First-principles data

According to HSE06, a substitutional Fe impurity at the Al site in corundum (Al2O3) (charge -2, spin 3/2, about C3 symmetry, nucleus: O with 3 Al at 1.77 to 1.87 Å and 1 Fe at 2.02 Å, 2.02 Å from the atom with the most spin, mean of 3 alike) has a smallest-magnitude principal value of the ¹⁷O hyperfine tensor of -5.01 MHz, an intermediate-magnitude principal value of the ¹⁷O hyperfine tensor of -5.63 MHz, a largest-magnitude principal value of the ¹⁷O hyperfine tensor of -9.73 MHz and a core spin-polarisation contribution to A_iso(¹⁷O) of 0.54 MHz.

According to RPBE at r2SCAN's lattice, Li on Zn's site next to Si on Ga's site in InGaZnO4 (P2/m) (Ga and Zn ordered in rows, charge 0, C1 symmetry, local vibrational mode: the 2nd highest of 4) (remark: its lab check passed, but had no case like this) has a wave number within the harmonic approximation of 850 cm⁻¹.

At the optB88-vdW//rev-vdW-DF2 level, H adsorbed on the Ru(0001) surface with 1.3 preadsorbed EtCp ligands per nm² (1.59 nm² cell) (remark: the same calculation in rev-vdW-DF2 missed its lab check on clean surfaces; the clean surface's cell may differ in width) shows a change in adsorption energy relative to the clean surface (positive = weaker binding) of 0.05 eV.

According to r2SCAN+rVV10, strontium-doped Hf0.75Zr0.25O2 in the polar Pca2_1 phase, Sr on 3.12% of cation sites with compensating V_O on 1.56% of O sites (stress-free, one quasi-random Hf23Zr8SrO63 cell) has a volume per cation site of 33.56 Å^3 and an average anion off-centring along the polar direction, relative to the fluorite sites of 0.283 angstrom.